Mn3P [I-4] / r²SCAN / formation energy -0.4 eV/atom